| Formula | Symmetry | Case | Method | Remark | Result |
|---|---|---|---|---|---|
| substitutional Ni on the Nb site in amorphous Ni60Nb40 | - | mean over sites | RPBE on r²SCAN geometries | not checked against measurements; a learned potential made the glass; only 2 sites gave a value | ΔE_sub, reference: bulk Ni, bulk Nb 0.37 eV |
| a Si dangling bond (backed by two Si and one O) near the interface of Al2O3 on Si(001) | - | 0.6 Å into the Si from interface 2, the lower (001) face of Si against Al2O3, total charge +1, reaction: Si-H + H in a bond of the channel → bare Si + H2 | hybrid DFT (HSE06) | one path at one site in one model; this method missed its lab check | relative energy of the initial configuration (zero: isolated neutral dangling bond + gaseous H2 + hole at the top of the Si valence band) -0.38 eV; energy at the top of the reaction barrier, taking an isolated uncharged dangling bond plus free H2 plus a hole at the silicon valence-band top as zero 0.62 eV; ΔE of the final state (reference: dangling bond alone at q = 0, free H2, one hole at the Si VBM) -0.24 eV |
| amorphous In-Ga-Zn oxide (In:Ga:Zn = 1:2:1) | - | O atom (bonded to 1 In, 1 Ga and 2 Zn; 3.41 Å from the defect) at an O vacancy holding two H (charge +2; as one H on metal and a hydroxyl; the missing O was bonded to 1 In, 2 Ga and 1 Zn; nearest metals Zn at 1.8 Å, In at 2.0 Å, Ga at 2.4 Å, Ga at 2.8 Å and Ga at 3.2 Å) | DFT (r2SCAN) | such values missed their lab check; a learned potential made the glass; includes a lasting rearrangement of the glass | ¹⁷O quadrupolar coupling constant C_Q 3.38 MHz; EFG asymmetry parameter η 0.10 |
| TS for inward diffusion of N at Pt(111) | - | the most weakly bound atom of an adsorbed layer of 4.2 N atoms/nm² (2 per cell), with the others left on the surface, between its most stable site on the surface and that up to 2.15 Å deep | rev-vdW-DF2 | - | largest shift in a host atom's position caused by all nitrogen atoms in the cell 0.34 angstrom; energy needed to deform the host lattice to accommodate all N atoms in the cell 1.10 eV |
| deposition of WSi2(s) from W(CO)6(g) and 4 SiH3Cl(g), releasing 2 SiCl2(g), 6 CO(g) and 6 H2(g) | - | - | ωB97M-V with measured sublimation enthalpies and rev-vdW-DF2's formation energy of the solid | this method missed its lab check | heat of reaction at 298 K (ΔH) 3.75 eV |
| Mo3Al | Pm-3n | O bound to the Al vacancy, O next to 4 Mo | DFT (r2SCAN) | - | minimum O-Mo distance 1.99 angstrom; distance from O to the nearest ideal Al lattice site (vacant) 1.11 angstrom |
| polar orthorhombic (Pca21) Hf0.5Zr0.5O2 with Sb on 18.8% of the cation sites and compensating vacancies on 4.69% of the O sites | - | stress-free, one quasi-random Hf13Zr13Sb6O61 cell | DFT (r2SCAN) | not checked against measurements | lattice parameter a 5.348 angstrom; b-axis lattice parameter 5.098 angstrom; cell parameter c 5.139 angstrom |
| Sc-doped m-HfO2 (P21/c), 12.5 cat% Sc, with 3.12% compensating O vacancies | - | clamped to the polar phase's (001) plane at +2% biaxial strain, in its own lowest orientation, one quasi-random Hf28Sc4O62 cell | r²SCAN+rVV10 | - | average Born effective charge of Sc 3.86 e; average Born effective charge of Hf 5.07 e; average Born effective charge of O -2.54 e |
| Ge-Ge bond cleavage by F⁻ in the germanium cluster model GeF3-GeH3 in water | - | 3 further explicit waters, etchant at 1 mol/L, associative path | r²SCAN-D4/SMD//B3LYP-D4 | this method missed its lab check; no saddle was found, so a constrained structure stands in for it; in ωB97M-V/SMD it lies below a neighboring minimum, so is no barrier from that side | relative Gibbs energy of TS1 (Ge-F formation, 25 °C, separated reactants taken as zero) 30.5 kJ mol⁻¹ |
| single Nb atom on free-standing graphene with a six-atom vacancy (one ring removed) whose 6 edge atoms are each terminated by one F | - | - | RPBE on r²SCAN+rVV10 geometries | the same calculation in r2SCAN+rVV10 missed its lab check; a lower state that displaces an atom of the sheet isn't counted | maximum binding energy over all sites, relative to the free atom (positive = bound) 1.14 eV; energy at the global minimum site vs. adatom on the pristine sheet -0.41 eV |
| hexagonal lanthanum(III) oxide | - | Cu-for-La substitution, in its lowest form at each charge | hybrid DFT (HSE06) | not checked against measurements | lowest eigenvalue of the elastic dipole tensor in charge state 0 (positive for lattice expansion) -7.1 eV; median of the three elastic dipole tensor eigenvalues for the defect with charge 0 (positive when the crystal tends to expand) -1.2 eV; largest principal value of the elastic dipole tensor in charge state 0 (positive for lattice expansion) 3.2 eV |
| clean (111) surface of copper | - | reaction HfCp(NMe2)3 → C11H22HfN3* + H* (by C-H scission; HfCp(NMe2)3 = (cyclopentadienyl)tris(dimethylamido)hafnium) at a full inhibitor layer of butanethiol (bound by BuSH → C4H9S* + ½ H2; 6.1 per nm²), less one molecule per cell,, 1.48 nm² cell, gas at 10 Pa | transition-state theory on r²SCAN+rVV10 | not checked against measurements; a product has no bond to the surface, and might desorb; a surface atom is drawn up, over an unknown barrier; an unconfirmed saddle; assumes that the H is carried off; with estimated vibrations | log₁₀ of the net reaction rate per surface site (s⁻¹) at 150 °C, side reactions ignored -26.7; log₁₀ of the net reaction rate per surface site (s⁻¹) at 250 °C, side reactions ignored -22.1; log₁₀ of the net reaction rate per surface site (s⁻¹) at 350 °C, side reactions ignored -19.0 |
| adsorbed CH3C(CH2)NC on NiSi(111) (mixed Ni/Si termination, 13.0 Si/nm² preadsorbed) | - | 1.16 nm² cell | rev-vdW-DF2 | the surface itself rearranges | minimum adsorbate–surface C–Si distance 1.89 angstrom; r_max(C–N), adsorbate-internal bonds 1.44 angstrom; largest C-C bond length inside the adsorbate 1.52 angstrom |
| aluminum and tantalum co-doped tetragonal-phase Hf0.5Zr0.5O2 (P42/nmc), at 6.25% and 6.25% of cation sites, respectively | - | clamped to the polar phase's (001) plane at -2% biaxial strain, in its own lowest orientation, one quasi-random Hf14Zr14Al2Ta2O64 cell | HSE06 on r²SCAN+rVV10 geometries | not checked against measurements; the tetragonal cell is distorted, and is tetragonal only on average | calculated E_g (counting any defect levels) 5.4 eV |
| fragmentation [NbBr]⁺ → [Nb]⁺ + Br (gas phase) | - | - | ωB97M-V//ωB97X-D3(BJ) | not checked against measurements; includes a large, rough spin-orbit shift; an atom's spin-orbit lowering may be too small | ΔE_diss(0 K) 3.30 eV |
| TiN | Fm-3m | under a constant hydrostatic pressure of 8 GPa, in tension along [100], other stresses relaxed, stress and strain counted from the hydrostatic state | DFT (r2SCAN) | past the first instability in r2SCAN | ΔV/V_0 at 10% tensile strain 6.9 %; ΔV/V_0 at 12.5% tensile strain 8.6 %; ΔV/V_0 at 15% tensile strain 10.3 %; ΔV/V_0 at 17.5% tensile strain 11.9 %; ΔV/V_0 at 20% tensile strain 13.7 % |